Compound	Space group	Theory	Result
Cu3YSi2	C2/m	r2SCAN meta-GGA	nearest neighbours (Si–Si) 2.30 Å; nearest neighbours (Cu–Si) 2.33 Å; nearest neighbours (Y–Si) 2.95 Å
V3Fe3Al2	R3m	r2SCAN meta-GGA	nearest neighbours (Fe–Al) 2.43 Å; nearest neighbours (V–Fe) 2.45 Å; nearest neighbours (V–V) 2.52 Å